First-principles data

- ZnPtO3 (space group R-3): HSE06 lattice thermal conductivity (LTC) along the highest-LTC direction, HSE06-BTE, 300 K 15.48 W/mK
- tetragonal Mo5Si3 (space group I4/mcm): anisotropic Eliashberg theory in r²SCAN anisotropic Eliashberg Tc with the r2SCAN functional (incl. SOC correction, if any) 1.5 K
- Li2BaSnTe4 (space group I-42m): PBEsol, with the gap widened to HSE06's optical dielectric constant ε∞ with the gap opened to match HSE06 6.5, static dielectric constant with the band gap corrected to the HSE06 value 11.2
- B1 scandium(III) nitride: r2SCAN net magnetic moment μ 0.00 Bohr magnetons per atom